{"compound": "Na2BeCl4", "space_group": "Pnma", "method": "r2SCAN0", "net magnetic moment [μB/atom]": 0.0}
{"compound": "iridium tungsten oxide Ir₂WO₇", "space_group": "#4", "method": "r2SCAN+rVV10", "remark": "the magnetic order is undecided", "largest atomic moment [μB]": 0.20, "magnetisation [T]": 0.01, "size of the spin polarisation at Fermi level [%]": 6, "lead of parallel spins over the best other order [meV per magnetic atom]": 0.0}